| crystal | symmetry | system | theory | remark | result |
|---|---|---|---|---|---|
| diamond cubic Si | Fd-3m | interstitial Si, net spin 1 μB at charge +1 and 0 μB at charge 0, in a metastable form at charge +1 | DFT-HSE06 | one charge is never the lowest (negative U); one vibration describes it poorly; such barriers missed their lab check, and real ones can be far lower | electron capture barrier from Marcus theory (initial charge state +1) 0.11 eV; ΔE$_{b}$ for h⁺ capture (Marcus), initial charge state 0 0.00 eV |
| α-quartz silicon dioxide | - | technetium replacing silicon, spin magnetic moments of 3 and 4 μB in charge states 0 and -1, respectively | HISS | such barriers missed their lab check, and real ones can be far lower | electron capture barrier from Marcus theory (initial charge state 0) 0.49 eV; ΔE$_{b}$ for h⁺ capture (Marcus), initial charge state -1 2.05 eV |
| 4H-silicon carbide | - | silicon vacancy defect complexed with titanium replacing silicon, first defect on the hexagonal (h) and second on the cubic (k) Si site, net magnetic moment 2 μB when the charge is -2 and 1 μB when it is -3 | DFT-HSE06 | such barriers missed their lab check, and real ones can be far lower | electron capture barrier from Marcus theory (initial charge state -2) 0.02 eV |
| monoclinic zirconium oxide | - | carbon in an interstitial position, spin magnetic moments of 0 and 1 μB in charge states +2 and +1, respectively | DD-r2SCAN | one charge is never the lowest (negative U); such barriers missed their lab check, and real ones can be far lower | electron capture barrier from Marcus theory (initial charge state +2) 0.04 eV |
| rutile TiO2 | P42/mnm | Mg on Ti's site, net spin 0 μB at charge 0 and 1 μB at charge -1, in a metastable form at charge -1 | DFT-HSE06 | the same atoms are lower as another defect; one charge is never the lowest (negative U); depends on the cell's size; the host also self-traps holes; from an extrapolated curve; such barriers missed their lab check, and real ones can be far lower | ΔE$_{b}$ for h⁺ capture (Marcus), initial charge state -1 1.17 eV |
| w-aluminum nitride | - | carbon replacing aluminum, total spin moment of 0 μB in the -1 charge state and 1 μB in the -2 charge state, with a metastable structure in the -1 charge state | DFT-r2SCAN | it has rearranged away from the named sites; one charge is never the lowest (negative U); one vibration describes it poorly; from an extrapolated curve; such barriers missed their lab check, and real ones can be far lower | electron capture barrier from Marcus theory (initial charge state -1) 0.26 eV |
| HZO | Pc, monoclinic | hydrogen in an interstitial position complexed with tungsten replacing hafnium, total spin moment of 1 μB in the 0 charge state and 2 μB in the -1 charge state, with a metastable structure in the -1 charge state | DD-r2SCAN | the carrier changes its orbital on the way; one vibration describes it poorly; such barriers missed their lab check, and real ones can be far lower | electron capture barrier from Marcus theory (initial charge state 0) 0.00 eV |
| α-aluminium oxide | R$\bar{3}$c, rhombohedral | platinum replacing aluminum, spin magnetic moments of 0 and 1 μB in charge states +1 and 0, respectively | DFT-HSE06 | such barriers missed their lab check, and real ones can be far lower | electron capture barrier from Marcus theory (initial charge state +1) 0.87 eV; E$_{b}$,p (classical, CC diagram, q = 0 before capture) 1.22 eV; ΔE$_{b}$ for h⁺ capture (Marcus), initial charge state 0 0.92 eV |